compound & symmetry & functional & result \\
\hline
C$_{14}$H$_{14}$N$_4$O$_2$ & P2$_1$/c & r²SCAN+rVV10 & electrons per atom (filled shells, N 2p) 3.7; band centre from the valence band top (filled shells, N 2p) -4.31 eV \\
Si$_2$Se$_3$S & Cm & r²SCAN+rVV10 & electrons per atom (filled shells, Si 3p) 2.2; electrons per atom (filled shells, Se 4p) 4.4; band centre from the valence band top (filled shells, Se 4p) -2.38 eV; electrons per atom (filled shells, S 3p) 4.5; band centre from the valence band top (filled shells, S 3p) -2.95 eV \\
Nb6MoSn & Pm-3 & r²SCAN & electrons per atom (filled shells, Sn 5p) 2.8; band centre from the Fermi level (filled shells, Sn 5p) -3.43 eV \\
ThNiSi & I41md & r²SCAN & electrons per atom (filled shells, Si 3p) 3.0; band centre from the Fermi level (filled shells, Si 3p) -2.59 eV \\
V$_4$Mn$_5$Al & P4/mmm & r²SCAN & electrons per atom (filled shells, V 3d) 3.9; band centre from the Fermi level (filled shells, V 3d) -1.86 eV; electrons per atom (filled shells, Mn 3d) 5.8; band centre from the Fermi level (filled shells, Mn 3d) -2.54 eV; electrons per atom (filled shells, Al 3p) 2.7; band centre from the Fermi level (filled shells, Al 3p) -3.57 eV \\
Rb3K3NiBr8 & R-3m & r²SCAN+U+rVV10 & electrons per atom (filled shells, Br 4p) 5.7; band centre from the valence band top (filled shells, Br 4p) -0.87 eV \\
MgFe$_2$O(PO$_4$)$_2$ & Pnma & r²SCAN+U & electrons per atom (filled shells, Fe 3d) 5.6; band centre from the valence band top (filled shells, Fe 3d) -5.67 eV; electrons per atom (filled shells, P 3p) 1.0; band centre from the valence band top (filled shells, P 3p) -5.48 eV; electrons per atom (filled shells, O 2p) 5.1; band centre from the valence band top (filled shells, O 2p) -3.18 eV \\
Y$_3$MgAu$_4$ & R$\bar{3}$m & r²SCAN & electrons per atom (filled shells, Y 4d) 2.3; band centre from the Fermi level (filled shells, Y 4d) -2.70 eV; electrons per atom (filled shells, Au 5d) 9.6; band centre from the Fermi level (filled shells, Au 5d) -4.99 eV \\
Y$_6$Zn$_{23}$C & Fm$\bar{3}$m & r²SCAN & electrons per atom (filled shells, Y 4d) 2.7; electrons per atom (filled shells, Zn 3d) 10; band centre from the Fermi level (filled shells, Zn 3d) -7.61 eV; electrons per atom (filled shells, C 2p) 3.4; band centre from the Fermi level (filled shells, C 2p) -1.97 eV \\
Ta$_4$Fe$_3$ & P6/mmm & r²SCAN & electrons per atom (filled shells, Ta 5d) 4.1; band centre from the Fermi level (filled shells, Ta 5d) -2.34 eV; electrons per atom (filled shells, Fe 3d) 6.7; band centre from the Fermi level (filled shells, Fe 3d) -2.44 eV \\
Na$_2$NpO$_3$ & C2/m & r²SCAN+U & electrons per atom (filled shells, Np 6d) 1.5; band centre from the valence band top (filled shells, Np 6d) -3.89 eV; electrons per atom (filled shells, Np 5f) 3.8; band centre from the valence band top (filled shells, Np 5f) -1.03 eV; electrons per atom (filled shells, O 2p) 4.9; band centre from the valence band top (filled shells, O 2p) -3.12 eV \\
LaRhSbO$_6$ & P312 & r²SCAN & electrons per atom (filled shells, La 5d) 1.0; band centre from the valence band top (filled shells, La 5d) -3.80 eV; electrons per atom (filled shells, La 4f) 0.2; band centre from the valence band top (filled shells, La 4f) -2.72 eV; electrons per atom (filled shells, Rh 4d) 6.9; band centre from the valence band top (filled shells, Rh 4d) -3.22 eV \\
PtCu$_9$Au$_2$ & P4/mmm & r²SCAN & electrons per atom (filled shells, Pt 5d) 9.3; band centre from the Fermi level (filled shells, Pt 5d) -3.33 eV; electrons per atom (filled shells, Cu 3d) 9.8; band centre from the Fermi level (filled shells, Cu 3d) -2.68 eV; electrons per atom (filled shells, Au 5d) 9.7; band centre from the Fermi level (filled shells, Au 5d) -5.25 eV \\
palladium monosilicide & P4/nmm & r²SCAN & electrons per atom (filled shells, Pd 4d) 9.2; band centre from the Fermi level (filled shells, Pd 4d) -4.73 eV; electrons per atom (filled shells, Si 3p) 2.7; band centre from the Fermi level (filled shells, Si 3p) -4.88 eV \\
HfVNi$_2$Cu$_2$Al$_2$ & P$\bar{4}$m2 & r²SCAN & electrons per atom (filled shells, Hf 5d) 3.4; band centre from the Fermi level (filled shells, Hf 5d) -3.13 eV; electrons per atom (filled shells, V 3d) 4.0; band centre from the Fermi level (filled shells, V 3d) -2.25 eV; electrons per atom (filled shells, Ni 3d) 8.8; band centre from the Fermi level (filled shells, Ni 3d) -2.43 eV \\
La2NiScS5 & Cmc21 & r²SCAN & electrons per atom (filled shells, S 3p) 4.7; band centre from the Fermi level (filled shells, S 3p) -3.64 eV \\
Mg14CoCrO16 & Pmmm & r²SCAN+U & electrons per atom (filled shells, Co 3d) 7.7; band centre from the Fermi level (filled shells, Co 3d) -2.40 eV; electrons per atom (filled shells, Cr 3d) 4.3; band centre from the Fermi level (filled shells, Cr 3d) -4.21 eV; electrons per atom (filled shells, O 2p) 5.5; band centre from the Fermi level (filled shells, O 2p) -5.71 eV \\
CaPt$_5$P & P4/mmm & r²SCAN & electrons per atom (filled shells, Pt 5d) 9.0; band centre from the Fermi level (filled shells, Pt 5d) -3.15 eV; electrons per atom (filled shells, P 3p) 3.4; band centre from the Fermi level (filled shells, P 3p) -6.15 eV \\
Ba2SiS & Cmcm & r²SCAN+rVV10 & electrons per atom (filled shells, Ba 5p) 6.0; band centre from the Fermi level (filled shells, Ba 5p) -14.17 eV; electrons per atom (filled shells, Si 3p) 3.6; band centre from the Fermi level (filled shells, Si 3p) -2.17 eV; electrons per atom (filled shells, S 3p) 5.5; band centre from the Fermi level (filled shells, S 3p) -3.71 eV \\
TaVO5 & P4/n & r²SCAN & electrons per atom (filled shells, Ta 5d) 2.3; band centre from the valence band top (filled shells, Ta 5d) -3.55 eV; electrons per atom (filled shells, V 3d) 2.9; band centre from the valence band top (filled shells, V 3d) -3.61 eV; electrons per atom (filled shells, O 2p) 4.8; band centre from the valence band top (filled shells, O 2p) -2.41 eV \\
BaSbI & Cmcm & r²SCAN+rVV10 & electrons per atom (filled shells, Ba 5p) 6.0; band centre from the Fermi level (filled shells, Ba 5p) -13.75 eV; electrons per atom (filled shells, Sb 5s) 1.8; band centre from the Fermi level (filled shells, Sb 5s) -8.70 eV; electrons per atom (filled shells, Sb 5p) 3.8; band centre from the Fermi level (filled shells, Sb 5p) -1.99 eV \\
Y6ZnSi2S14 & P3 & r²SCAN & electrons per atom (filled shells, Y 4d) 1.7; electrons per atom (filled shells, Zn 3d) 10; band centre from the valence band top (filled shells, Zn 3d) -6.05 eV; electrons per atom (filled shells, Si 3p) 2.2; electrons per atom (filled shells, S 3p) 4.8; band centre from the valence band top (filled shells, S 3p) -2.22 eV \\
RbCaMnCl$_5$ & C2/c & r²SCAN+U+rVV10 & electrons per atom (filled shells, Rb 4p) 6.0; band centre from the valence band top (filled shells, Rb 4p) -8.76 eV; electrons per atom (filled shells, Mn 3d) 5.2; band centre from the valence band top (filled shells, Mn 3d) -2.37 eV; electrons per atom (filled shells, Cl 3p) 5.7; band centre from the valence band top (filled shells, Cl 3p) -1.66 eV \\
Cs$_3$Sr$_2$Cl$_7$ & I4/mmm & r²SCAN+rVV10 & electrons per atom (filled shells, Cs 5p) 6.0; band centre from the valence band top (filled shells, Cs 5p) -6.05 eV; electrons per atom (filled shells, Cl 3p) 5.8; band centre from the valence band top (filled shells, Cl 3p) -0.77 eV \\
Y2Ni3AuSn4 & P-4m2 & r²SCAN & electrons per atom (filled shells, Sn 5s) 1.4; band centre from the Fermi level (filled shells, Sn 5s) -8.08 eV; electrons per atom (filled shells, Sn 5p) 3.0; band centre from the Fermi level (filled shells, Sn 5p) -3.38 eV \\
Mg$_8$PdGa$_2$ & C2/m & r²SCAN & electrons per atom (filled shells, Pd 4d) 9.7; band centre from the Fermi level (filled shells, Pd 4d) -3.45 eV; electrons per atom (filled shells, Ga 4s) 1.7; band centre from the Fermi level (filled shells, Ga 4s) -6.44 eV; electrons per atom (filled shells, Ga 4p) 3.9; band centre from the Fermi level (filled shells, Ga 4p) -2.45 eV \\
C$_6$H$_4$N$_{10}$S$_2$Zn & C2/c & r²SCAN+rVV10 & electrons per atom (filled shells, Zn 3d) 9.9; band centre from the valence band top (filled shells, Zn 3d) -5.50 eV; electrons per atom (filled shells, C 2p) 2.3; band centre from the valence band top (filled shells, C 2p) -5.33 eV; electrons per atom (filled shells, N 2p) 3.2; band centre from the valence band top (filled shells, N 2p) -4.92 eV \\
Ti$_2$Fe$_3$Sn$_2$ & R3m & r²SCAN & electrons per atom (filled shells, Sn 5p) 3.3; band centre from the Fermi level (filled shells, Sn 5p) -3.26 eV \\
Zr$_2$FeIr$_9$ & P4/mmm & r²SCAN & electrons per atom (filled shells, Zr 4d) 3.1; band centre from the Fermi level (filled shells, Zr 4d) -3.36 eV; electrons per atom (filled shells, Fe 3d) 6.5; band centre from the Fermi level (filled shells, Fe 3d) -3.62 eV; electrons per atom (filled shells, Ir 5d) 7.9; band centre from the Fermi level (filled shells, Ir 5d) -3.20 eV \\
Hf$_3$Al$_3$C$_5$ & P6$_3$/mmc & r²SCAN & electrons per atom (filled shells, Hf 5d) 2.8; electrons per atom (filled shells, Al 3p) 1.5; electrons per atom (filled shells, C 2p) 3.6; band centre from the Fermi level (filled shells, C 2p) -3.88 eV \\
TaNb$_2$Ge$_6$ & C222 & r²SCAN & electrons per atom (filled shells, Ge 4p) 2.6; band centre from the Fermi level (filled shells, Ge 4p) -4.13 eV \\
LaRh$_2$GeP & P4/nmm & r²SCAN & electrons per atom (filled shells, Ge 4s) 1.3; band centre from the Fermi level (filled shells, Ge 4s) -9.11 eV; electrons per atom (filled shells, Ge 4p) 2.7; band centre from the Fermi level (filled shells, Ge 4p) -3.55 eV; electrons per atom (filled shells, P 3p) 3.5; band centre from the Fermi level (filled shells, P 3p) -4.62 eV \\